First-principles data

With HSE06, we obtain for a Ru-for-Al substitution in 2H-aluminum nitride (charge -2, spin 3/2, about C3v symmetry, nucleus: N with 4 Al at 1.88 to 1.90 Å, 3.35 Å from the atom with the most spin) an a_iso(¹⁴N) of 1.39 MHz, a dipolar hyperfine coupling T of ¹⁴N (A∥ = A_iso + 2T) of 0.27 MHz, a quadrupolar coupling constant CQ for nitrogen-14 of -0.11 MHz, a quadrupolar asymmetry parameter ηQ of 0.00, a spin density integrated over the atom's Voronoi cell of 0.015 electrons and a PAW-sphere s spin population of the atom of 0.001 electrons.